DFT results

Formula, System, Functional, Length of the new Mo-Ge bond in the product [Å]
"Ge(100)-(2×1), with one H on each dimer atom", "reaction Ge-H* + MoO2Cl2 → Ge-MoO2Cl* + HCl (ligand exchange on a hydrogen-ended surface), 1.28 nm² cell", r2SCAN+rVV10, 2.57